formula  symmetry  functional  formation energy per atom [eV atom⁻¹]
C$_{2}$H$_{2}$O$_{4}$Pb (lead diformate)  P2$_{1}$2$_{1}$2$_{1}$  r2SCAN+rVV10  -1.07
PuTcPH2  Cmcm  r²SCAN  -0.67
Mg4MnPt5  P4/mmm  r²SCAN  -0.87
Cm$_{2}$O$_{2}$Se  P-3m1  r²SCAN  -3.19